Computed values

| Crystal | System | Theory | Remark | Overall reaction energy per atom removed [eV] |
|---|---|---|---|---|
| fluorine-terminated rutile SnO2(110) at 9.3 F nm⁻² | reaction Sn* + 4 F* + 2 Hacac(g) → Sn vacancy + SnF2(acac)2(g) + 2 HF(g) at a top Sn atom (originally bonded to 5 O and 1 F), 1.29 nm² supercell | r2SCAN+rVV10 | this method missed its lab check on which materials etch; sensitive to the slab's thickness | 4.91 |
| chlorinated monoclinic HfO2(-111), with 9.2 Cl per nm² | reaction Hf* + 4 Cl* + 2 N2H4(g) → Hf vacancy + HfCl4(N2H4)2(g) at a top Hf atom (originally bonded to 4 O and 3 Cl), 1.31 nm² cell | RPBE//r2SCAN+rVV10 | not checked against measurements; includes the strain of a crowded layer; may include a rearrangement of the surface | -3.64 |
| amorphous ZrF4 | reaction Zr* + 4 F* + CH4(g) → Zr vacancy + ZrF3(CH3)(g) + HF(g) at a top Zr atom (originally bonded to 6 F), 1.39 nm² supercell | HSE06-D3(BJ)//r2SCAN+rVV10 | r2SCAN+rVV10 missed its lab check on which materials etch; one site of one small amorphous model | 4.99 |
| HfF4(100) with an extra HfF4 formula unit | reaction Hf* + 4 F* + 2 Hhfac(g) → HfF2(hfac)2(g) + 2 HF(g) at the added Hf atom (originally bonded to 6 F), 1.52 nm² supercell | ωB97M-V//r2SCAN+rVV10 | r2SCAN+rVV10 missed its lab check on which materials etch | 1.53 |